crystal, system, method, "average H–Al bond length (2 bonds of the defect H, 100-site supercell, single k-point) [Å]", net μ_spin [Bohr magnetons]
θ-Al2O3, "H_i-Hf_Al complex, charge state 0, Cs symmetry", r2SCAN meta-GGA, 1.777, 0